Computed values

reaction Al(CH3CH(CH2)CH3)Cl2* → Al(CH3CH(CH2)CH3)Cl* + Cl* on Al-terminated D023-ZrAl3(110) by r²SCAN+rVV10//rev-vdW-DF2 (remark: this method puts whole depositions too far uphill) -> ΔE_rxn (species adsorbed separately) 0.01 eV